Relaxed structures from a DFT study of these cases:
- MoO2Cl2 adsorbed on a full inhibitor layer of butanoic acid (bound by nPrCOOH → C4H7O2* + ½ H2; 5.6 per nm²) on bare TiN(100)
- the reaction [C4H7O2]* + MoO2Cl2 → Cl* + [C4H7O2]MoO2Cl* at a full inhibitor layer of butanoic acid (bound by nPrCOOH → C4H7O2* + ½ H2; 5.6 per nm²) on bare TiN(100)
- the reaction MoO2Cl2 → MoO2Cl* + Cl* at a full inhibitor layer of butanoic acid (bound by nPrCOOH → C4H7O2* + ½ H2; 5.6 per nm²) on bare TiN(100)
- MoO2Cl2 adsorbed on a full inhibitor layer of butanoic acid (bound by nPrCOOH → C4H7O2* + ½ H2; 5.6 per nm²), less one molecule per cell, on bare TiN(100)
- the reaction MoO2Cl2 → MoO2Cl2* (between the inhibitors) at a full inhibitor layer of butanoic acid (bound by nPrCOOH → C4H7O2* + ½ H2; 5.6 per nm²), less one molecule per cell, on bare TiN(100)
- the reaction [C4H7O2]* + MoO2Cl2 → Cl* + [C4H7O2]MoO2Cl* at a full inhibitor layer of butanoic acid (bound by nPrCOOH → C4H7O2* + ½ H2; 5.6 per nm²), less one molecule per cell, on bare TiN(100)

They can include metastable forms and reference structures, such as a clean host or a free molecule. Learned potentials proposed many of the starting structures, and made any amorphous part.

A slab (C40Cl2H70MoN80O22Ti80), relaxed in r2SCAN+rVV10 with the first 80 atoms held:
295
Lattice="13.3585 0 0 0 13.3585 0 0 0 30" pbc="T T F"
N 0 0 6
N 6.679 0 6
Ti 4.676 0.668 6
Ti 11.355 0.668 6
N 2.672 1.336 6
N 9.351 1.336 6
Ti 0.668 2.004 6
Ti 7.347 2.004 6
N 5.343 2.672 6
N 12.023 2.672 6
Ti 3.34 3.34 6
Ti 10.019 3.34 6
N 1.336 4.008 6
N 8.015 4.008 6
Ti 6.011 4.676 6
Ti 12.691 4.676 6
N 4.008 5.343 6
N 10.687 5.343 6
Ti 2.004 6.011 6
Ti 8.683 6.011 6
N 0 6.679 6
N 6.679 6.679 6
Ti 4.676 7.347 6
Ti 11.355 7.347 6
N 2.672 8.015 6
N 9.351 8.015 6
Ti 0.668 8.683 6
Ti 7.347 8.683 6
N 5.343 9.351 6
N 12.023 9.351 6
Ti 3.34 10.019 6
Ti 10.019 10.019 6
N 1.336 10.687 6
N 8.015 10.687 6
Ti 6.011 11.355 6
Ti 12.691 11.355 6
N 4.008 12.023 6
N 10.687 12.023 6
Ti 2.004 12.691 6
Ti 8.683 12.691 6
Ti 0 0 8.112
Ti 6.679 0 8.112
N 4.676 0.668 8.112
N 11.355 0.668 8.112
Ti 2.672 1.336 8.112
Ti 9.351 1.336 8.112
N 0.668 2.004 8.112
N 7.347 2.004 8.112
Ti 5.343 2.672 8.112
Ti 12.023 2.672 8.112
N 3.34 3.34 8.112
N 10.019 3.34 8.112
Ti 1.336 4.008 8.112
Ti 8.015 4.008 8.112
N 6.011 4.676 8.112
N 12.691 4.676 8.112
Ti 4.008 5.343 8.112
Ti 10.687 5.343 8.112
N 2.004 6.011 8.112
N 8.683 6.011 8.112
Ti 0 6.679 8.112
Ti 6.679 6.679 8.112
N 4.676 7.347 8.112
N 11.355 7.347 8.112
Ti 2.672 8.015 8.112
Ti 9.351 8.015 8.112
N 0.668 8.683 8.112
N 7.347 8.683 8.112
Ti 5.343 9.351 8.112
Ti 12.023 9.351 8.112
N 3.34 10.019 8.112
N 10.019 10.019 8.112
Ti 1.336 10.687 8.112
Ti 8.015 10.687 8.112
N 6.011 11.355 8.112
N 12.691 11.355 8.112
Ti 4.008 12.023 8.112
Ti 10.687 12.023 8.112
N 2.004 12.691 8.112
N 8.683 12.691 8.112
Ti 4.674 0.662 10.216
Ti 11.354 0.671 10.222
N 9.348 1.335 10.25
Ti 0.67 2.01 10.224
Ti 7.34 1.995 10.216
Ti 3.341 3.343 10.213
Ti 10.017 3.341 10.215
Ti 6.011 4.672 10.238
Ti 12.698 4.69 10.22
Ti 2.004 6.017 10.228
Ti 8.683 6.007 10.23
Ti 4.687 7.335 10.228
Ti 11.348 7.353 10.229
N 2.676 8.014 10.249
Ti 0.668 8.688 10.222
Ti 7.35 8.684 10.236
Ti 3.342 10.016 10.208
Ti 10.016 10.021 10.247
Ti 6.013 11.344 10.224
Ti 12.686 11.354 10.227
N 4.004 12.021 10.247
Ti 1.995 12.699 10.213
Ti 8.692 12.684 10.227
N 13.354 0.005 10.252
N 2.671 1.338 10.252
N 5.342 2.669 10.252
N 12.026 2.678 10.251
N 1.337 4.012 10.251
N 8.011 4.003 10.258
N 4.009 5.342 10.263
N 10.689 5.345 10.255
N -0.001 6.689 10.264
N 6.684 6.675 10.265
N 9.348 8.017 10.267
N 5.345 9.343 10.26
N 12.02 9.353 10.26
N 1.335 10.691 10.252
N 8.017 10.686 10.269
N 10.69 12.023 10.268
N 6.681 13.349 10.251
N 3.339 3.338 12.236
N 10.019 3.339 12.242
N 3.34 10.02 12.236
N 4.682 0.63 12.269
N 11.344 0.704 12.288
N 0.672 2.015 12.349
N 7.318 1.98 12.28
N 12.719 4.701 12.278
N 1.993 6.046 12.297
N 8.698 5.974 12.291
N 4.694 7.312 12.294
N 11.333 7.337 12.292
N 0.697 8.703 12.298
N 7.334 8.703 12.307
N 5.978 11.334 12.291
N 12.707 11.338 12.292
N 1.989 12.723 12.273
N 8.709 12.703 12.3
Ti 0.002 0.025 12.369
Ti 2.666 1.343 12.369
Ti 9.346 1.339 12.356
Ti 5.339 2.659 12.363
Ti 12.022 2.681 12.356
Ti 1.335 4.019 12.361
Ti 8.008 3.983 12.376
N 6.009 4.659 12.372
Ti 4.008 5.329 12.385
Ti 10.687 5.333 12.364
Ti 0.006 6.711 12.39
Ti 6.689 6.662 12.384
Ti 2.675 8.023 12.356
Ti 9.343 8.02 12.39
Ti 5.336 9.344 12.374
Ti 12.027 9.354 12.379
N 10.016 10.024 12.378
Ti 1.34 10.694 12.36
Ti 8.016 10.697 12.396
Ti 3.997 12.015 12.354
Ti 10.703 12.035 12.397
Ti 6.673 13.342 12.362
O 9.182 1.641 14.348
O 5.051 2.405 14.348
O 3.028 1.438 14.353
O 11.924 3.028 14.36
O 8.189 3.651 14.396
O 1.617 4.197 14.352
O 10.914 5.033 14.374
O 3.648 5.152 14.415
O 7.068 6.753 14.4
O 13.163 7.04 14.436
O 9.075 7.761 14.388
O 2.997 8.12 14.354
O 12.159 9.046 14.372
O 5.013 9.107 14.401
O 1.658 10.891 14.358
O 7.765 11.016 14.409
O 3.671 11.88 14.366
O 11.084 12.221 14.404
O 6.752 13.021 14.358
O 13.082 13.242 14.351
C 4.111 1.78 14.92
C 11.574 4.1 14.929
C 4.074 8.449 14.938
C 2.638 11.432 14.948
C 8.718 2.647 14.958
C 2.582 4.747 14.966
C 8.148 7.105 14.956
C 12.547 8.005 14.983
C 7.141 11.969 14.957
C 12.123 12.679 14.963
H 12.829 5.044 16.243
H 4.645 6.929 16.184
H 4.317 0.292 16.345
C 12.013 4.321 16.343
H 9.347 6.137 16.348
C 4.245 7.939 16.337
C 4.287 1.387 16.351
C 2.367 5.003 16.43
H 7.134 4.973 16.361
C 8.399 6.688 16.38
H 11.32 7.2 16.448
C 12.158 7.909 16.436
H 5.756 11.409 16.379
C 2.563 11.559 16.442
C 6.759 11.853 16.402
C 12.285 12.542 16.45
H 10.126 0.964 16.541
H 6.402 1.509 16.499
C 8.847 2.665 16.46
H 2.13 6.072 16.468
H 11.013 10.828 16.538
H 0.006 2.671 16.615
H 13.275 12.107 16.602
H 9.598 3.428 16.695
H 1.468 4.465 16.733
H 11.751 8.875 16.738
H 2.075 12.519 16.656
H 8.454 0.598 16.84
H 5.602 3.02 16.812
H 3.258 7.8 16.779
H 6.166 8.717 16.823
H 2.272 9.474 16.787
H 0.793 10.374 16.753
H 3.577 11.651 16.838
H 6.63 12.86 16.8
H 12.365 0.192 16.871
H 3.37 1.635 16.895
H 7.916 3.045 16.88
H 11.221 4.853 16.882
C 5.538 1.946 17.003
H 11.706 2.313 17.009
H 4.44 5.107 17.023
C 7.308 5.84 17.004
H 6.376 6.403 17
H 8.604 7.592 16.967
H 7.643 9.985 16.993
C 9.239 1.327 17.062
C 12.473 3.085 17.096
H 0.272 6.489 17.091
C 1.823 10.412 17.116
H 8.712 11.346 17.108
C 11.207 11.727 17.131
H 10.281 12.3 17.105
C 5.158 8.741 17.242
H 4.849 9.79 17.23
C 7.685 11.034 17.285
C 3.498 4.707 17.404
C 13.228 7.446 17.414
H 0.706 8.147 17.398
H 3.626 3.628 17.482
C 7.646 5.418 18.426
O 1.763 0.735 18.476
C 5.57 1.666 18.496
H 8.582 4.854 18.466
C 9.485 1.396 18.561
C 12.735 3.391 18.563
C 1.866 10.513 18.632
H 12.43 10.715 18.609
C 11.556 11.368 18.567
H 5.507 0.596 18.707
H 0.21 4.086 18.69
H 2.989 6.341 18.741
H 5.37 7.166 18.73
C 5.148 8.233 18.677
H 10.312 2.069 18.8
H 6.861 4.786 18.85
C 3.177 5.265 18.784
C 12.678 7.319 18.827
C 7.333 11.219 18.756
H 11.858 6.596 18.863
H 6.277 11.012 18.945
H 9.734 0.413 18.966
H 6.483 2.045 18.959
H 4.728 2.147 19.003
H 11.86 3.847 19.035
H 2.894 10.565 18.996
H 1.352 11.412 18.978
H 8.605 1.759 19.096
H 12.971 2.484 19.12
H 7.76 6.287 19.08
H 4.168 8.384 19.136
H 1.385 9.654 19.106
H 10.729 10.849 19.057
H 7.52 12.25 19.07
H 2.294 4.782 19.202
H 12.291 8.274 19.189
H 11.789 12.257 19.158
H 5.883 8.757 19.289
H 7.924 10.565 19.399
H 3.993 5.092 19.488
H 0.088 6.981 19.524
Mo 2.018 0.922 20.147
O 2.421 2.52 20.523
Cl 3.661 12.874 20.874
Cl 0.141 0.288 21.272

A slab (C40Cl2H70MoN80O22Ti80), relaxed in r2SCAN+rVV10 with the first 80 atoms held:
295
Lattice="13.3585 0 0 0 13.3585 0 0 0 30" pbc="T T F"
N 0 0 6
N 6.679 0 6
Ti 4.676 0.668 6
Ti 11.355 0.668 6
N 2.672 1.336 6
N 9.351 1.336 6
Ti 0.668 2.004 6
Ti 7.347 2.004 6
N 5.343 2.672 6
N 12.023 2.672 6
Ti 3.34 3.34 6
Ti 10.019 3.34 6
N 1.336 4.008 6
N 8.015 4.008 6
Ti 6.011 4.676 6
Ti 12.691 4.676 6
N 4.008 5.343 6
N 10.687 5.343 6
Ti 2.004 6.011 6
Ti 8.683 6.011 6
N 0 6.679 6
N 6.679 6.679 6
Ti 4.676 7.347 6
Ti 11.355 7.347 6
N 2.672 8.015 6
N 9.351 8.015 6
Ti 0.668 8.683 6
Ti 7.347 8.683 6
N 5.343 9.351 6
N 12.023 9.351 6
Ti 3.34 10.019 6
Ti 10.019 10.019 6
N 1.336 10.687 6
N 8.015 10.687 6
Ti 6.011 11.355 6
Ti 12.691 11.355 6
N 4.008 12.023 6
N 10.687 12.023 6
Ti 2.004 12.691 6
Ti 8.683 12.691 6
Ti 0 0 8.112
Ti 6.679 0 8.112
N 4.676 0.668 8.112
N 11.355 0.668 8.112
Ti 2.672 1.336 8.112
Ti 9.351 1.336 8.112
N 0.668 2.004 8.112
N 7.347 2.004 8.112
Ti 5.343 2.672 8.112
Ti 12.023 2.672 8.112
N 3.34 3.34 8.112
N 10.019 3.34 8.112
Ti 1.336 4.008 8.112
Ti 8.015 4.008 8.112
N 6.011 4.676 8.112
N 12.691 4.676 8.112
Ti 4.008 5.343 8.112
Ti 10.687 5.343 8.112
N 2.004 6.011 8.112
N 8.683 6.011 8.112
Ti 0 6.679 8.112
Ti 6.679 6.679 8.112
N 4.676 7.347 8.112
N 11.355 7.347 8.112
Ti 2.672 8.015 8.112
Ti 9.351 8.015 8.112
N 0.668 8.683 8.112
N 7.347 8.683 8.112
Ti 5.343 9.351 8.112
Ti 12.023 9.351 8.112
N 3.34 10.019 8.112
N 10.019 10.019 8.112
Ti 1.336 10.687 8.112
Ti 8.015 10.687 8.112
N 6.011 11.355 8.112
N 12.691 11.355 8.112
Ti 4.008 12.023 8.112
Ti 10.687 12.023 8.112
N 2.004 12.691 8.112
N 8.683 12.691 8.112
Ti 4.674 0.663 10.216
Ti 11.355 0.67 10.221
Ti 0.669 2.007 10.225
Ti 7.342 1.997 10.215
N 12.025 2.676 10.25
Ti 3.34 3.344 10.213
Ti 10.017 3.341 10.215
Ti 6.01 4.673 10.236
Ti 12.696 4.688 10.218
Ti 2.005 6.018 10.227
Ti 8.683 6.006 10.231
Ti 4.685 7.337 10.228
Ti 11.348 7.352 10.228
Ti 0.669 8.688 10.223
Ti 7.35 8.683 10.234
Ti 3.342 10.016 10.209
Ti 10.016 10.02 10.243
Ti 6.013 11.345 10.223
Ti 12.687 11.354 10.228
N 4.005 12.021 10.247
Ti 1.995 12.697 10.215
Ti 8.692 12.684 10.224
N 13.355 0.004 10.256
N 2.67 1.338 10.253
N 9.349 1.335 10.251
N 5.342 2.67 10.252
N 1.336 4.012 10.251
N 8.011 4.003 10.259
N 4.008 5.343 10.264
N 10.688 5.344 10.257
N -0.001 6.688 10.262
N 6.683 6.675 10.265
N 2.676 8.015 10.252
N 9.349 8.015 10.268
N 5.345 9.344 10.26
N 12.021 9.353 10.261
N 1.335 10.691 10.255
N 8.017 10.686 10.269
N 10.69 12.022 10.266
N 6.681 13.351 10.25
N 3.337 3.34 12.236
N 10.019 3.338 12.244
N 3.341 10.021 12.237
N 4.682 0.633 12.267
N 11.345 0.702 12.288
N 7.318 1.981 12.28
N 12.718 4.699 12.274
N 1.993 6.047 12.295
N 8.698 5.973 12.292
N 4.694 7.315 12.295
N 11.331 7.334 12.285
N 0.698 8.704 12.299
N 7.335 8.703 12.305
N 5.98 11.336 12.29
N 12.707 11.335 12.295
N 1.989 12.722 12.274
N 8.708 12.704 12.295
Ti -0.001 0.019 12.376
Ti 2.664 1.343 12.369
Ti 9.347 1.34 12.359
N 0.671 2.013 12.35
Ti 5.338 2.661 12.362
Ti 12.025 2.677 12.352
Ti 1.334 4.018 12.36
Ti 8.008 3.983 12.379
N 6.007 4.661 12.37
Ti 4.005 5.331 12.389
Ti 10.689 5.329 12.368
Ti 0.009 6.708 12.385
Ti 6.687 6.663 12.383
Ti 2.678 8.025 12.362
Ti 9.342 8.018 12.39
Ti 5.337 9.346 12.375
Ti 12.029 9.356 12.376
N 10.015 10.023 12.372
Ti 1.344 10.694 12.368
Ti 8.016 10.697 12.396
Ti 4 12.018 12.353
Ti 10.698 12.033 12.393
Ti 6.675 13.345 12.358
O 5.043 2.417 14.342
O 11.938 3.014 14.348
O 3.022 1.446 14.351
O 9.179 1.638 14.358
O 8.181 3.647 14.395
O 1.602 4.21 14.353
O 10.931 5.019 14.39
O 3.63 5.171 14.415
O 7.059 6.758 14.397
O 13.134 7.014 14.415
O 9.069 7.758 14.39
O 3.008 8.134 14.36
O 12.121 9.015 14.368
O 5.023 9.125 14.406
O 1.673 10.902 14.367
O 7.781 11.029 14.403
O 3.686 11.893 14.356
O 11.058 12.217 14.385
O 6.759 13.03 14.358
O 13.067 13.214 14.376
C 4.102 1.796 14.916
C 11.589 4.078 14.932
C 12.443 7.937 14.949
C 4.077 8.483 14.949
C 2.652 11.456 14.946
C 8.705 2.642 14.963
C 2.556 4.781 14.963
C 8.136 7.111 14.957
C 7.158 11.983 14.954
C 12.091 12.666 14.968
H 4.323 0.323 16.349
C 4.277 1.417 16.35
H 12.803 5.014 16.324
H 11.343 6.79 16.279
H 4.618 7 16.253
C 11.914 7.719 16.34
C 12.015 4.252 16.361
H 7.063 5.021 16.377
C 2.335 5.067 16.421
H 9.306 6.13 16.366
C 8.371 6.704 16.387
C 4.222 8.016 16.368
H 5.915 11.218 16.414
C 2.588 11.62 16.437
C 6.805 11.857 16.405
H 6.386 1.567 16.489
H 0.044 2.619 16.539
C 8.815 2.67 16.466
H 2.14 6.145 16.454
H 10.578 11.091 16.488
C 12.156 12.533 16.465
H 9.837 0.795 16.567
H 11.211 8.52 16.568
H 12.164 10.402 16.579
H 2.148 12.608 16.624
H 9.643 3.353 16.69
H 1.419 4.562 16.726
H 5.572 3.069 16.805
H 3.223 7.896 16.791
H 2.159 9.559 16.828
H 0.758 10.58 16.795
H 3.61 11.676 16.821
H 13.192 12.665 16.784
H 6.49 12.835 16.77
H 11.602 0.019 16.889
H 3.357 1.654 16.89
H 11.754 2.205 16.918
H 7.925 3.157 16.865
H 11.194 4.714 16.918
H 6.128 8.85 16.9
H 8.16 0.711 17.011
C 5.521 1.994 16.997
C 12.506 2.989 17.046
H 4.407 5.124 17.019
C 7.261 5.886 17.016
H 6.343 6.473 17.014
H 8.595 7.608 16.966
H 8.093 10.234 16.982
C 11.554 11.224 16.957
C 9.058 1.322 17.121
H 0.356 6.848 17.128
C 1.79 10.537 17.143
H 8.812 11.819 17.15
C 5.107 8.832 17.292
H 4.758 9.868 17.296
C 7.884 11.261 17.297
H 3.573 3.639 17.419
C 3.46 4.723 17.387
C 12.977 7.595 17.428
H 0.156 8.542 17.518
C 7.595 5.462 18.438
C 5.563 1.717 18.49
C 12.771 3.223 18.525
H 8.521 4.88 18.475
C 11.444 11.159 18.471
O 1.981 0.879 18.57
C 9.421 1.444 18.594
H 5.482 0.649 18.705
H 10.384 1.939 18.728
H 0.239 3.92 18.682
H 11.857 6.253 18.714
C 5.073 8.297 18.718
C 1.856 10.666 18.655
C 3.155 5.227 18.79
H 2.974 6.305 18.794
H 5.34 7.239 18.759
C 12.37 7.216 18.772
H 10.989 10.22 18.794
C 7.48 11.323 18.763
H 6.488 2.08 18.944
H 6.8 4.847 18.868
H 6.514 10.842 18.93
H 10.825 11.975 18.855
H 4.733 2.214 19.003
H 13.022 2.29 19.03
H 11.894 3.643 19.026
H 2.889 10.659 19.012
H 12.42 11.241 18.952
H 1.406 11.605 18.983
H 9.484 0.465 19.071
H 8.675 2.026 19.142
H 7.731 6.33 19.088
H 11.64 7.961 19.097
H 4.071 8.395 19.143
H 7.384 12.36 19.095
H 2.271 4.735 19.199
H 1.323 9.853 19.155
H 5.76 8.839 19.368
H 8.217 10.835 19.404
H 3.978 5.02 19.477
H 13.135 7.139 19.546
Mo 2.096 0.927 20.268
O 2.371 2.505 20.81
Cl 3.761 12.907 20.994
Cl 0.169 0.1 21.161

A slab (C40Cl2H70MoN80O22Ti80, net moment 0.5 μB), relaxed in r2SCAN+rVV10 with the first 80 atoms held:
295
Lattice="13.3585 0 0 0 13.3585 0 0 0 30" pbc="T T F"
N 0 0 6
N 6.679 0 6
Ti 4.676 0.668 6
Ti 11.355 0.668 6
N 2.672 1.336 6
N 9.351 1.336 6
Ti 0.668 2.004 6
Ti 7.347 2.004 6
N 5.343 2.672 6
N 12.023 2.672 6
Ti 3.34 3.34 6
Ti 10.019 3.34 6
N 1.336 4.008 6
N 8.015 4.008 6
Ti 6.011 4.676 6
Ti 12.691 4.676 6
N 4.008 5.343 6
N 10.687 5.343 6
Ti 2.004 6.011 6
Ti 8.683 6.011 6
N 0 6.679 6
N 6.679 6.679 6
Ti 4.676 7.347 6
Ti 11.355 7.347 6
N 2.672 8.015 6
N 9.351 8.015 6
Ti 0.668 8.683 6
Ti 7.347 8.683 6
N 5.343 9.351 6
N 12.023 9.351 6
Ti 3.34 10.019 6
Ti 10.019 10.019 6
N 1.336 10.687 6
N 8.015 10.687 6
Ti 6.011 11.355 6
Ti 12.691 11.355 6
N 4.008 12.023 6
N 10.687 12.023 6
Ti 2.004 12.691 6
Ti 8.683 12.691 6
Ti 0 0 8.112
Ti 6.679 0 8.112
N 4.676 0.668 8.112
N 11.355 0.668 8.112
Ti 2.672 1.336 8.112
Ti 9.351 1.336 8.112
N 0.668 2.004 8.112
N 7.347 2.004 8.112
Ti 5.343 2.672 8.112
Ti 12.023 2.672 8.112
N 3.34 3.34 8.112
N 10.019 3.34 8.112
Ti 1.336 4.008 8.112
Ti 8.015 4.008 8.112
N 6.011 4.676 8.112
N 12.691 4.676 8.112
Ti 4.008 5.343 8.112
Ti 10.687 5.343 8.112
N 2.004 6.011 8.112
N 8.683 6.011 8.112
Ti 0 6.679 8.112
Ti 6.679 6.679 8.112
N 4.676 7.347 8.112
N 11.355 7.347 8.112
Ti 2.672 8.015 8.112
Ti 9.351 8.015 8.112
N 0.668 8.683 8.112
N 7.347 8.683 8.112
Ti 5.343 9.351 8.112
Ti 12.023 9.351 8.112
N 3.34 10.019 8.112
N 10.019 10.019 8.112
Ti 1.336 10.687 8.112
Ti 8.015 10.687 8.112
N 6.011 11.355 8.112
N 12.691 11.355 8.112
Ti 4.008 12.023 8.112
Ti 10.687 12.023 8.112
N 2.004 12.691 8.112
N 8.683 12.691 8.112
Ti 4.674 0.662 10.216
Ti 11.354 0.67 10.222
Ti 0.669 2.01 10.224
Ti 7.341 1.996 10.215
Ti 3.341 3.343 10.213
Ti 10.017 3.341 10.215
Ti 6.011 4.672 10.237
Ti 12.697 4.689 10.22
Ti 2.004 6.017 10.228
Ti 8.682 6.007 10.23
Ti 4.686 7.335 10.228
Ti 11.349 7.353 10.229
N 2.676 8.014 10.25
Ti 0.667 8.687 10.222
Ti 7.35 8.683 10.236
Ti 3.342 10.016 10.208
Ti 10.016 10.021 10.246
Ti 6.013 11.345 10.224
Ti 12.685 11.354 10.226
N 4.005 12.021 10.248
Ti 1.995 12.698 10.213
Ti 8.692 12.683 10.227
N 13.355 0.005 10.253
N 2.671 1.338 10.253
N 9.349 1.334 10.25
N 5.342 2.669 10.253
N 12.025 2.678 10.252
N 1.336 4.012 10.251
N 8.011 4.003 10.259
N 4.008 5.342 10.263
N 10.688 5.345 10.255
N -0.001 6.689 10.264
N 6.684 6.675 10.265
N 9.349 8.016 10.268
N 5.345 9.344 10.261
N 12.02 9.353 10.26
N 1.335 10.691 10.252
N 8.017 10.686 10.269
N 10.689 12.023 10.269
N 6.681 13.35 10.251
N 3.338 3.338 12.235
N 10.018 3.339 12.241
N 3.34 10.02 12.235
N 4.682 0.63 12.268
N 11.344 0.704 12.287
N 0.671 2.015 12.348
N 7.317 1.98 12.279
N 12.719 4.701 12.278
N 1.993 6.046 12.295
N 8.697 5.974 12.29
N 4.693 7.312 12.292
N 11.333 7.337 12.291
N 0.697 8.703 12.298
N 7.334 8.703 12.306
N 5.978 11.333 12.29
N 12.707 11.338 12.291
N 1.99 12.723 12.272
N 8.709 12.703 12.299
Ti 0.003 0.025 12.37
Ti 2.666 1.342 12.37
Ti 9.346 1.339 12.356
Ti 5.339 2.659 12.364
Ti 12.022 2.681 12.357
Ti 1.335 4.019 12.361
Ti 8.008 3.983 12.378
N 6.008 4.659 12.372
Ti 4.008 5.329 12.387
Ti 10.687 5.333 12.365
Ti 0.006 6.711 12.391
Ti 6.689 6.662 12.385
Ti 2.675 8.023 12.357
Ti 9.343 8.02 12.391
Ti 5.335 9.344 12.376
Ti 12.027 9.354 12.379
N 10.016 10.024 12.378
Ti 1.34 10.694 12.362
Ti 8.016 10.697 12.397
Ti 3.997 12.015 12.356
Ti 10.703 12.035 12.398
Ti 6.673 13.342 12.362
O 9.182 1.641 14.347
O 5.05 2.406 14.348
O 13.081 13.241 14.349
O 3.028 1.438 14.353
O 11.922 3.029 14.359
O 8.19 3.651 14.395
O 1.617 4.196 14.35
O 10.914 5.035 14.373
O 3.646 5.152 14.414
O 7.068 6.753 14.4
O 13.164 7.041 14.436
O 9.075 7.759 14.387
O 2.998 8.119 14.353
O 12.16 9.047 14.371
O 5.013 9.105 14.401
O 1.658 10.891 14.358
O 7.764 11.015 14.407
O 3.671 11.88 14.366
O 11.084 12.221 14.404
O 6.752 13.02 14.357
C 4.111 1.779 14.92
C 11.574 4.101 14.928
C 4.074 8.447 14.938
C 2.638 11.432 14.949
C 8.719 2.647 14.959
C 2.581 4.747 14.965
C 8.148 7.105 14.956
C 12.548 8.006 14.982
C 7.14 11.968 14.956
C 12.123 12.679 14.963
H 12.83 5.046 16.24
H 4.643 6.928 16.186
H 4.32 0.291 16.343
C 12.014 4.322 16.342
H 9.347 6.134 16.346
C 4.244 7.939 16.338
C 4.289 1.387 16.351
C 2.365 5.001 16.429
H 7.135 4.971 16.363
C 8.4 6.687 16.38
H 11.319 7.205 16.446
C 12.158 7.913 16.435
H 5.757 11.406 16.379
C 2.563 11.558 16.442
C 6.76 11.851 16.4
C 12.286 12.543 16.449
H 10.133 0.967 16.542
H 6.404 1.508 16.497
C 8.849 2.665 16.459
H 2.127 6.07 16.468
H 11.014 10.829 16.54
H 0.009 2.674 16.617
H 13.276 12.109 16.602
H 9.598 3.43 16.694
H 1.467 4.462 16.731
H 11.751 8.879 16.734
H 2.075 12.518 16.659
H 8.462 0.597 16.842
H 5.603 3.02 16.809
H 3.256 7.8 16.779
H 6.164 8.716 16.825
H 2.273 9.473 16.788
H 0.794 10.372 16.753
H 3.577 11.65 16.839
H 6.63 12.858 16.799
H 12.367 0.193 16.87
H 3.371 1.631 16.895
H 7.917 3.043 16.88
H 11.223 4.855 16.88
C 5.539 1.946 17.001
H 11.71 2.315 17.011
H 4.439 5.104 17.022
C 7.309 5.838 17.005
H 6.377 6.401 17.002
H 8.606 7.591 16.967
H 7.647 9.983 16.989
C 9.244 1.329 17.063
C 12.476 3.088 17.097
H 0.268 6.492 17.098
C 1.824 10.41 17.116
H 8.716 11.344 17.1
C 11.208 11.728 17.132
H 10.282 12.301 17.107
C 5.157 8.741 17.243
H 4.847 9.79 17.231
C 7.689 11.033 17.281
C 3.496 4.705 17.403
C 13.224 7.45 17.418
H 0.703 8.151 17.405
H 3.623 3.626 17.481
O 1.747 0.735 18.43
C 7.649 5.417 18.427
C 5.573 1.669 18.495
H 8.585 4.853 18.466
C 9.491 1.401 18.562
C 12.736 3.399 18.563
C 1.865 10.513 18.632
H 12.434 10.718 18.609
C 11.559 11.371 18.568
H 5.509 0.599 18.709
H 0.21 4.095 18.689
H 2.99 6.339 18.74
H 5.369 7.167 18.732
C 5.146 8.233 18.679
H 10.315 2.078 18.8
C 3.177 5.264 18.783
C 12.667 7.326 18.829
C 7.34 11.217 18.752
H 6.865 4.785 18.852
H 11.846 6.605 18.862
H 6.284 11.01 18.944
H 9.745 0.421 18.969
H 6.487 2.048 18.956
H 4.732 2.15 19.002
H 11.86 3.854 19.033
H 2.893 10.567 18.997
H 1.352 11.412 18.977
H 8.609 1.761 19.096
H 12.973 2.493 19.123
H 7.764 6.286 19.08
H 4.166 8.383 19.138
H 1.386 9.654 19.107
H 10.733 10.852 19.06
H 7.526 12.248 19.067
H 2.295 4.78 19.203
H 12.281 8.283 19.189
H 11.794 12.261 19.157
H 5.881 8.759 19.29
H 7.933 10.563 19.395
H 3.994 5.09 19.486
H 0.075 6.988 19.529
Mo 2.006 0.937 20.105
O 2.416 2.535 20.496
Cl 3.632 12.868 20.853
Cl 0.137 0.277 21.244
